## 4H-silicon carbide (P6₃mc, hexagonal), Li at an interstitial site (Liᵢ), 4H phase, 1 × 10^20 cm^-3 of defects with charge +1, ignoring phonon scattering by free carriers
PBEsol (partly with r2SCAN force constants) + T-matrix and Boltzmann transport results
remark: the same calculation in r2SCAN missed its lab check on dopants that give free carriers; the defect's scattering is probably a little low
mean defect-induced phonon scattering rate at 2 THz: 0.047 ns⁻¹
mean defect-induced phonon scattering rate at 3 THz: 0.23 ns⁻¹
mean defect-induced phonon scattering rate at 4 THz: 0.71 ns⁻¹
mean defect-induced phonon scattering rate at 6 THz: 4.0 ns⁻¹
mean defect-induced phonon scattering rate at 8 THz: 25 ns⁻¹
mean defect-induced phonon scattering rate at 12 THz: 55 ns⁻¹

## β-gallium(III) oxide (C2/m, monoclinic), Fe replacing Ga (FeGa), octahedral Ga site, neutral charge state with 5 unpaired electrons, defect concentration 1×10²⁰ cm⁻³
r2SCAN + T-matrix and Boltzmann transport results
remark: this method missed its lab check; leaves out scattering by the defect's spin or reorientation; the change in the bonds probably reaches beyond the atoms calculated
mean defect-induced phonon scattering rate at 1.5 THz: 0.056 ns⁻¹
mean defect-induced phonon scattering rate at 2 THz: 0.17 ns⁻¹
mean defect-induced phonon scattering rate at 3 THz: 0.61 ns⁻¹
mean defect-induced phonon scattering rate at 4 THz: 2.8 ns⁻¹
mean defect-induced phonon scattering rate at 6 THz: 2.9 ns⁻¹

## wurtzite aluminum nitride (P6₃mc, hexagonal), Si replacing Al (SiAl), N_defect = 1e20 cm^-3, charge state +1, free-carrier scattering omitted
PBEsol (partly with r2SCAN force constants) + T-matrix and Boltzmann transport results
remark: the same calculation in r2SCAN missed its lab check on dopants that give free carriers; the defect's scattering is probably a little low
mean defect-induced phonon scattering rate at 2 THz: 0.030 ns⁻¹
mean defect-induced phonon scattering rate at 3 THz: 0.18 ns⁻¹
mean defect-induced phonon scattering rate at 4 THz: 0.65 ns⁻¹
mean defect-induced phonon scattering rate at 6 THz: 5.1 ns⁻¹
mean defect-induced phonon scattering rate at 8 THz: 23 ns⁻¹
mean defect-induced phonon scattering rate at 12 THz: 18 ns⁻¹

## wurtzite gallium(III) nitride (P6₃mc, hexagonal), Mg replacing Ga (MgGa), N_defect = 1e20 cm^-3, charge state -1, free-carrier scattering omitted
PBEsol (partly with r2SCAN force constants) + T-matrix and Boltzmann transport results
remark: the same calculation in r2SCAN missed its lab check on dopants that give free carriers; the defect's scattering is probably a little low
mean defect-induced phonon scattering rate at 1 THz: 0.042 ns⁻¹
mean defect-induced phonon scattering rate at 1.5 THz: 0.20 ns⁻¹
mean defect-induced phonon scattering rate at 2 THz: 0.61 ns⁻¹
mean defect-induced phonon scattering rate at 3 THz: 2.9 ns⁻¹
mean defect-induced phonon scattering rate at 4 THz: 9.3 ns⁻¹
mean defect-induced phonon scattering rate at 6 THz: 36 ns⁻¹

## zinc-blende gallium(III) arsenide (F-43m, cubic), H replacing As (HAs), 1×10²⁰ cm⁻³ neutral defects, hydrogen relaxed off-site into a vacancy–interstitial-like configuration
r2SCAN + T-matrix and Boltzmann transport results
remark: this method missed its lab check; rough, as an atom is too loosely held to be harmonic
mean defect-induced phonon scattering rate at 0.5 THz: 0.75 ns⁻¹
mean defect-induced phonon scattering rate at 1 THz: 31 ns⁻¹
mean defect-induced phonon scattering rate at 1.5 THz: 140 ns⁻¹
mean defect-induced phonon scattering rate at 2 THz: 91 ns⁻¹
mean defect-induced phonon scattering rate at 3 THz: 92 ns⁻¹
mean defect-induced phonon scattering rate at 4 THz: 180 ns⁻¹

## zinc-blende GaP (F-43m), Mg on Ga's site, charge -1, no free-carrier scattering, 1e20 defects/cm³
PBEsol (partly with r2SCAN force constants) + T-matrix and Boltzmann transport results
remark: the same calculation in r2SCAN missed its lab check on dopants that give free carriers; the defect's scattering is probably a little low
mean defect-induced phonon scattering rate at 0.5 THz: 0.016 ns⁻¹
mean defect-induced phonon scattering rate at 1 THz: 0.26 ns⁻¹
mean defect-induced phonon scattering rate at 1.5 THz: 1.6 ns⁻¹
mean defect-induced phonon scattering rate at 2 THz: 9.1 ns⁻¹
mean defect-induced phonon scattering rate at 3 THz: 29 ns⁻¹

## baddeleyite-type hafnia, P replacing Hf (PHf), q = -1, P relaxed off-site, no electron–phonon scattering, defect density 1e20 cm⁻³
r2SCAN + T-matrix and Boltzmann transport results
remark: this method missed its lab check on dopants that give free carriers; the defect's scattering is probably a little low; the host's anharmonic force constants fit less well than usual
mean defect-induced phonon scattering rate at 1.5 THz: 3.3 ns⁻¹
mean defect-induced phonon scattering rate at 2 THz: 11 ns⁻¹
mean defect-induced phonon scattering rate at 3 THz: 48 ns⁻¹
mean defect-induced phonon scattering rate at 4 THz: 79 ns⁻¹
mean defect-induced phonon scattering rate at 6 THz: 91 ns⁻¹
mean defect-induced phonon scattering rate at 8 THz: 120 ns⁻¹

## cassiterite (stannic oxide), Sc replacing Sn (ScSn), N_defect = 1e20 cm^-3, charge state -1, free-carrier scattering omitted
r2SCAN + T-matrix and Boltzmann transport results
remark: this method missed its lab check on dopants that give free carriers; the defect's scattering is probably a little low
mean defect-induced phonon scattering rate at 1.5 THz: 0.35 ns⁻¹
mean defect-induced phonon scattering rate at 2 THz: 1.1 ns⁻¹
mean defect-induced phonon scattering rate at 3 THz: 5.9 ns⁻¹
mean defect-induced phonon scattering rate at 4 THz: 25 ns⁻¹
mean defect-induced phonon scattering rate at 6 THz: 43 ns⁻¹
mean defect-induced phonon scattering rate at 8 THz: 44 ns⁻¹

## zinc-blende InP (F-43m), As on P's site, neutral, 1e20 defects/cm³
PBEsol (partly with r2SCAN force constants) + T-matrix and Boltzmann transport results
remark: the same calculation in r2SCAN missed its lab check
mean defect-induced phonon scattering rate at 0.5 THz: 0.010 ns⁻¹
mean defect-induced phonon scattering rate at 1 THz: 0.33 ns⁻¹
mean defect-induced phonon scattering rate at 1.5 THz: 12 ns⁻¹
mean defect-induced phonon scattering rate at 2 THz: 14 ns⁻¹
mean defect-induced phonon scattering rate at 3 THz: 0.84 ns⁻¹

## zinc-blende InAs (F-43m), Ga on In's site, neutral, 1e20 defects/cm³
HSE06 (partly with r2SCAN force constants) + T-matrix and Boltzmann transport results
remark: the same calculation in r2SCAN missed its lab check
mean defect-induced phonon scattering rate at 0.5 THz: 0.018 ns⁻¹
mean defect-induced phonon scattering rate at 1 THz: 0.53 ns⁻¹
mean defect-induced phonon scattering rate at 1.5 THz: 7.9 ns⁻¹
mean defect-induced phonon scattering rate at 2 THz: 40 ns⁻¹

## cubic diamond (carbon), substitutional Ce (CeC), N_defect = 1e20 cm^-3, charge state +2, free-carrier scattering omitted
r2SCAN + T-matrix and Boltzmann transport results
remark: this method missed its lab check on dopants that give free carriers
mean defect-induced phonon scattering rate at 4 THz: 24 ns⁻¹
mean defect-induced phonon scattering rate at 6 THz: 270 ns⁻¹
mean defect-induced phonon scattering rate at 8 THz: 320 ns⁻¹
mean defect-induced phonon scattering rate at 12 THz: 78 ns⁻¹
mean defect-induced phonon scattering rate at 16 THz: 150 ns⁻¹
mean defect-induced phonon scattering rate at 24 THz: 170 ns⁻¹

## zinc-blende boron phosphide (F-43m, cubic), Mg at an interstitial site (Mgᵢ), N_defect = 1e20 cm^-3, charge state +2, free-carrier scattering omitted
PBEsol (partly with r2SCAN force constants) + T-matrix and Boltzmann transport results
remark: the same calculation in r2SCAN missed its lab check on dopants that give free carriers; from a small supercell, whose images affect the defect strongly
mean defect-induced phonon scattering rate at 1.5 THz: 0.054 ns⁻¹
mean defect-induced phonon scattering rate at 2 THz: 0.18 ns⁻¹
mean defect-induced phonon scattering rate at 3 THz: 1.0 ns⁻¹
mean defect-induced phonon scattering rate at 4 THz: 4.0 ns⁻¹
mean defect-induced phonon scattering rate at 6 THz: 42 ns⁻¹
mean defect-induced phonon scattering rate at 8 THz: 110 ns⁻¹